Crystal & Space group & System & expt. & Method & Result \\
\hline
Sc₂BiS₄ & C2/m & - & - & hybrid DFT (HSE06) & average volume per atom 24.2 Å3/atom \\
HfTaGa & Ima2 & - & - & hybrid DFT (HSE06) & average volume per atom 18.1 Å3/atom \\
CsCdTlCl6 & P312 & - & - & evGW@r²SCAN & calculated minimum vertical band gap 5.825 eV \\
Ge₂N₂O & Cmc2₁ & - & - & MS1 & formation energy from the elements -0.62 eV/atom \\
In₃As₂Sb & Cmc2₁ & - & - & DFT (r2SCAN) & lowest optical-branch frequency at the BZ center (negative for an imaginary mode) 32.13 1/cm; directionally averaged lattice thermal conductivity κL at room temperature 10.68 W m⁻¹ K⁻¹; average κL at room temperature (isotopically pure) 10.70 W m⁻¹ K⁻¹ \\
Ca₂Co₃Au & R3̄m & - & - & PET-OMat-S (machine-learned potential) & lowest optical-branch frequency at the BZ center (negative for an imaginary mode) 92.87 1/cm \\
SrCaZnTeO₆ & Cm & - & - & HSEsol+SOC & calculated energy band gap 4.00 eV \\
BeTe & P4₂/mnm & - & BeTe (zinc blende, F-43m): smallest direct gap = 4.1 eV (300 K, optical reflection) & DFT (r2SCAN) & calculated minimum vertical band gap 2.585 eV \\
Sr₂Ni₂Si₅Ge & Amm2 & - & - & hybrid DFT (HSE06) & density of states within about 0.2 eV of the Fermi energy 0.254 states/eV per atom \\
TiPdIn & P6₃/mmc & - & - & hybrid DFT (HSE06) & bulk modulus B 135 GPa \\
ordered Sn₀.₂₅Si₀.₅Ge₀.₂₅ & Cm & - & - & DFT (r2SCAN) & mixing energy relative to Si₃Ge and Sn₃Ge in the C2/m structure 64.85 meV/atom \\
Al₃P₂As & I4̄m2 & - & - & DFT (PBEsol) & second-order elastic constant C13 62.25 GPa; second-order elastic constant C33 120.3 GPa; second-order elastic constant C44 56.06 GPa; Voigt-Reuss-Hill Poisson ratio ν_VRH 0.275; hardness (Vickers, empirical estimate) 6.540 GPa; speed of sound (longitudinal, polycrystalline) 7.024 km s⁻¹ \\
Rb₃CuI₂ & Immm & (001) biaxial strain, ε = +1% & - & hybrid DFT (HSE06) & average volume per atom 51.2 Å3/atom \\
Zn₄S₂SeTe & R3m & - & - & hybrid DFT (HSE06) & calculated energy band gap 1.24 eV \\
LuZr₃N₄ & Pm3̄m & - & - & PET-OMAD-S (machine-learned potential) & bulk modulus B 222 GPa \\
Ga₃AlNAs₃ & Amm2 & - & - & BEEF-vdW & average volume per atom 20.8 Å3/atom \\